Computed values

Calculations on an O vacancy that has trapped two H in amorphous In–Ga oxide of composition In:Ga = 1:2 (mean value over the sites) with HSE06 (remark: a learned potential made the glass; not checked against measurements; only 4 of 8 sites gave a value; a larger cell would probably lower r2SCAN's barrier at some sites) yield a lowest single-hop barrier (charge 0, from two H on metals to one H on metal and a hydroxyl) of 1.01 eV and a lowest single-hop barrier (charge 0, from two H on metals to H2) of 1.65 eV.
Calculations on interstitial H in amorphous In-Sn oxide (In:Sn = 9:1) (mean over sites) with HSE06 (remark: a learned potential made the glass; not checked against measurements; in r2SCAN it would probably ionise first at some sites; a larger cell would probably lower r2SCAN's barrier at some sites) yield a lowest single-hop barrier (charge -1, H moves among the metals) of 0.75 eV.
Calculations on interstitial O in amorphous Ga-Zn oxide (Ga:Zn = 1:1) (mean over sites) with HISS (remark: a learned potential made the glass; not checked against measurements; it may sooner change its charge at most sites; a lower hop is often missed) yield a lowest single-hop barrier (charge 0, the O-O bond passes to another pair of O) of 1.75 eV.
Calculations on V_O in amorphous In-Mg-Zn-O (In:Mg:Zn = 3:1:2 at. ratio) (mean value over the sites) with HISS (remark: a learned potential made the glass; not checked against measurements) yield a lowest single-hop barrier (charge +2, the vacancy moves) of 0.80 eV.
With HSE06, we obtain for hydrogen interstitial defect in a-In-Ge-O, In/Ge = 5/1 (mean over 3 sites with 2 In around the hydroxyl's O) (remark: a learned potential made the glass; not checked against measurements) a lowest single-hop barrier (charge +1, the proton moves to another O) of 0.44 eV.
Calculations on an O vacancy holding one H in amorphous In-Ga-Sn oxide (In:Ga:Sn = 4:1:1) (mean over sites) with DD-PBE0 (remark: a learned potential made the glass; not checked against measurements; in r2SCAN it would probably ionise first at some sites) yield a lowest single-hop barrier (charge +1, from H on metal to a hydroxyl) of 1.07 eV and a lowest single-hop barrier (charge +1, H moves among the metals) of 1.85 eV.
With HSE06 (relaxed in HSE06), we obtain for an interstitial N2 molecule in amorphous In-Ga-Zn oxide (In:Ga:Zn = 1:1:2) (mean over sites beside voids) (remark: a learned potential made the glass; not checked against measurements; a lower hop is often missed; one hop doesn't show how mobile it is) a lowest single-hop barrier (charge 0, N2 moves to another place) of 1.96 eV.
Calculations on V_O in a-Sn-Zn-O (Sn:Zn = 2:1) (mean value over the sites) with r2SCAN (remark: a learned potential made the glass; not checked against measurements) yield a lowest single-hop barrier (charge +2, the vacancy moves) of 0.63 eV.
With DD-PBE0, we obtain for interstitial Cl in amorphous In2O3 (mean over sites) (remark: a learned potential made the glass; not checked against measurements; a lower hop is often missed; one hop doesn't show how mobile it is) a lowest single-hop barrier (charge -1, Cl moves to another place) of 1.76 eV.
Calculations on an H-occupied O vacancy in amorphous Sn-Zn oxide with Sn:Zn = 1:1 (mean value over the sites) with HISS (remark: a learned potential made the glass; not checked against measurements; only 4 of 12 sites gave a value) yield a lowest single-hop barrier (charge +1, H moves among the metals) of 1.33 eV.
Calculations on oxygen interstitial defect in a-In-Ga-O, In/Ga = 2/1 (mean over 7 sites with 3 In + 1 Ga around the defect's anion) with HSE06 (remark: a learned potential made the glass; not checked against measurements; it may sooner change its charge at some sites; a lower hop is often missed) yield a lowest single-hop barrier (charge -2, the spare oxide ion moves on) of 0.78 eV.
With DD-PBE0, we obtain for amorphous InGaZnO4 (quenching rate = 3 K/ps) with one O atom replaced by Cl (mean value over the sites) (remark: a learned potential made the glass; not checked against measurements; a lower hop is often missed; one hop doesn't show how mobile it is; the sites that gave a value needn't be typical) a lowest single-hop barrier (charge +1, Cl moves to another place) of 2.20 eV.
With DD-PBE0, we obtain for an O2 molecule at an interstitial site in amorphous InGaZnO with an In:Ga:Zn ratio of 1:2:1 (mean over sites beside voids) (remark: a learned potential made the glass; not checked against measurements; it may sooner change its charge at most sites; a lower hop is often missed; one hop doesn't show how mobile it is; the sites that gave a value needn't be typical) a lowest single-hop barrier (charge 0, O2 moves to another place) of 2.18 eV.
Calculations on an interstitial N2 molecule in amorphous Ga2O3 (mean over sites beside voids) with HSE06 (remark: a learned potential made the glass; not checked against measurements; a lower hop is often missed; one hop doesn't show how mobile it is) yield a lowest single-hop barrier (charge 0, N2 moves to another place) of 2.92 eV.
Calculations on substitutional Cl at the O site in a-InGaZnO with In:Ga:Zn = 4:1:1 (mean value over the sites) with DD-PBE0 (remark: a learned potential made the glass; not checked against measurements; a lower hop is often missed; one hop doesn't show how mobile it is; the sites that gave a value needn't be typical) yield a lowest single-hop barrier (charge +1, Cl moves to another place) of 1.05 eV.
With r2SCAN, we obtain for V_O in amorphous In-Sn-Zn-O (In:Sn:Zn = 4:1:1 at. ratio) (mean value over the sites) (remark: a learned potential made the glass; not checked against measurements) a lowest single-hop barrier (charge +2, the vacancy moves) of 0.62 eV.
Calculations on a N2 molecule at an interstitial site in amorphous InGaZnO with an In:Ga:Zn ratio of 5:1:6 (mean over sites beside voids) with HSE06 (remark: a learned potential made the glass; not checked against measurements; a lower hop is often missed; one hop doesn't show how mobile it is) yield a lowest single-hop barrier (charge 0, N2 moves to another place) of 1.74 eV.
With DD-PBE0, we obtain for O interstitial in 1:1:4 (In:Ga:Zn) amorphous In-Ga-Zn oxide (mean value over the sites) (remark: a learned potential made the glass; not checked against measurements; it may sooner change its charge at most sites; a lower hop is often missed) a lowest single-hop barrier (charge 0, the O-O bond passes to another pair of O) of 1.46 eV.
With r2SCAN, we obtain for oxygen interstitial defect in a-In-Zn-O, In/Zn = 1/2 (mean value over the sites) (remark: a learned potential made the glass; not checked against measurements; it may sooner change its charge at most sites; a lower hop is often missed) a lowest single-hop barrier (charge 0, the O-O bond passes to another pair of O) of 1.04 eV.
Calculations on H interstitial in 3:1:2 (In:Si:Zn) amorphous In-Si-Zn oxide (site with 2 In neighbours, averaged over 4 sites) with HSE06 (remark: a learned potential made the glass; not checked against measurements; in r2SCAN it would probably ionise first at some sites) yield a lowest single-hop barrier (charge -1, H moves among the metals) of 1.07 eV.
Calculations on V_O in a-In-W-O (In:W = 5:1) (mean value over the sites) with HISS (remark: a learned potential made the glass; not checked against measurements; only 12 of 24 sites gave a value; in r2SCAN it would probably ionise first at most sites; a larger cell would probably lower r2SCAN's barrier at some sites) yield a lowest single-hop barrier (charge 0, the vacancy moves) of 1.69 eV.
With DD-PBE0, we obtain for O interstitial in 3:2:1 (In:Ga:Zn) amorphous In-Ga-Zn oxide (mean value over the sites) (remark: a learned potential made the glass; not checked against measurements; it may sooner change its charge at most sites; a lower hop is often missed) a lowest single-hop barrier (charge 0, the O-O bond passes to another pair of O) of 1.50 eV.
With HSE06 (relaxed in HSE06), we obtain for hydrogen interstitial defect in a-Sn-Zn-O, Sn/Zn = 1/2 (mean value over the sites) (remark: a learned potential made the glass; not checked against measurements; in r2SCAN it would probably ionise first at some sites) a lowest single-hop barrier (charge -1, H moves among the metals) of 0.98 eV.
With DD-PBE0, we obtain for F interstitial in 2:1:3 (In:Ga:Zn) amorphous In-Ga-Zn oxide (mean value over the sites) (remark: a learned potential made the glass; not checked against measurements; a lower hop is often missed; one hop doesn't show how mobile it is) a lowest single-hop barrier (charge -1, F moves to another place) of 0.94 eV.